Within r2SCAN+rVV10, the band of the symmetric Si-N stretch of N bonded to two C and Si (one mode per cell) at the reacting site after the step O-H* + SiMe2(NMe2)2 → O-SiMe(NMe2)2* + CH4 on Q³ α-cristobalite SiO₂(101) surface (4.9 SiOH nm⁻²) (1.6 nm² cell) (remark: such values missed their lab check in r2SCAN+rVV10; the product may have lower forms; less sure, as it couples to atoms that were held) is found to have a harmonic wavenumber of 577 cm⁻¹ and a ν̃_harm with H replaced by ²H of 521 cm⁻¹.

The band of the bend of GeH bonded to Ge and Si (the higher in wavenumber of 2 such; one mode per cell) at the reacting site after the step GeH3* → GeH* + H2(g) (at the two atoms of one dimer (Ge-GeH3 and Ge-H)) on Si(001)-(2×1) slab with the remaining surface sites passivated by hydrogen (2.4 nm² cell) was studied in rev-vdW-DF2 (remark: the product may have lower forms), where its harmonic wavenumber equals 628 cm⁻¹.